Computed values

EAM (force field) run on AlCo in No. 25, -0.75% uniaxial deformation along [001] (remark: doubtful: it relaxed to a cell whose proportions differ from the given one's by over 8%) finished: energy relative to the unstrained cell = 0.229 meV/atom, uniaxial stress, positive in tension = -0.835 GPa
PBE run on Mo4AlSe8 in F-43m, started as F-43m finished: largest spin moment on one atom = 0.205 μB
PET-OMat-S (machine-learned potential) run on PbSe2Sn in No. 166, +1.2% uniaxial deformation along [11-20] finished: energy relative to the unstrained cell = 0.504 meV/atom, uniaxial stress, positive in tension = 0.486 GPa
LDA run on AsB2Ga2N3 in No. 187 finished: hole mass (harmonic mean over directions) = 0.165 m_e
PBE+D3(BJ) run on Mo2Ta2Se3Te5, sheet finished: density of states within about 0.2 eV of the Fermi level = 0.421 states/eV per atom
LAK run on VTi3Si2Ge2 in Pm, +2.4% biaxial strain in the (010) plane finished: density of states within about 0.2 eV of the Fermi level = 0.494 states/eV per atom
PBE run on ordered Co2Si0.75Ge0.25 in No. 6, +1.5% biaxial strain parallel to (001) finished: density of states within about 0.4 eV of the Fermi level = 0.976 states/eV per atom, spin polarisation near the Fermi level = -18.73 %, largest spin moment on one atom = 0.665 μB, energy relative to the unstrained cell = 4.802 meV/atom, mean in-plane stress, positive in tension = 4.535 GPa
LDA run on AuGa3La in No. 119 finished: calculated band gap = 0.00 eV